amorphous SiO2 film surface with an areal OH density of 4.1/nm², reaction O-H* + SiMe3(NHSiMe3) → O-SiMe3* + SiMe3(NH2) (SiMe3(NHSiMe3) = hexamethyldisilazane), 10 Pa gas pressure, 1.45 nm² cell; transition-state theory on optB88-vdW//r2SCAN+rVV10 (remark: r2SCAN+rVV10 missed its lab check on sticking probabilities; one patch of a glass that a learned potential made; the reference surface relaxed to a lower form; the slab has a lower form); log10 of the net rate per site in s⁻¹, ignoring competing reactions (150 °C) 4.1; log10 of the net rate per site in s⁻¹, ignoring competing reactions (250 °C) 3.7; log10 of the net rate per site in s⁻¹, ignoring competing reactions (350 °C) 2.6; log10 of the net rate per site in s⁻¹, ignoring competing reactions (450 °C) 1.8
clean (0001) surface of ruthenium, reaction Hf(NEtMe)4 → C12H31HfN4* + H* (by C-H scission; Hf(NEtMe)4 = tetrakis(ethylmethylamido)hafnium) at a full inhibitor layer of bis(dimethylamino)dimethylsilane (bound by SiMe2(NMe2)2 → SiC6H17N2* + ½ H2; 1.9 per nm²), 10 Pa gas pressure, 1.57 nm² cell; transition-state theory on optB88-vdW//r2SCAN+rVV10 (remark: not checked against measurements; assumes that the H is carried off; the inhibitors move aside, over an unknown barrier; with estimated vibrations); log10 of the net rate per site in s⁻¹, ignoring competing reactions (150 °C) -9.2; log10 of the net rate per site in s⁻¹, ignoring competing reactions (250 °C) -8.8; log10 of the net rate per site in s⁻¹, ignoring competing reactions (350 °C) -8.5
a-Si3N4 surface bearing 4.3 NH2 groups and 4.3 NH groups per nm², reaction N-H* + Ru(C6H6)(chd) → N-Ru(C6H6)(chd·H)* (Ru(C6H6)(chd) = (benzene)(1,3-cyclohexadiene)ruthenium) at a full inhibitor layer of acetic acid (bound by AcOH + NH2* → C2H3O2* + NH3; 4.3 per nm²), less one molecule per cell,, 10 Pa gas pressure, 1.16 nm² cell; transition-state theory on optB88-vdW//r2SCAN+rVV10 (remark: not checked against measurements; a spectator ligand has slipped on or left its metal; its edge-sharing tetrahedra may be unusually reactive; one patch of a glass that a learned potential made; the product can fall back, so it assumes a further step that takes 1 s; the slab has a lower form; with estimated vibrations); log10 of the net rate per site in s⁻¹, ignoring competing reactions (150 °C) -16.8; log10 of the net rate per site in s⁻¹, ignoring competing reactions (250 °C) -16.5; log10 of the net rate per site in s⁻¹, ignoring competing reactions (350 °C) -16.3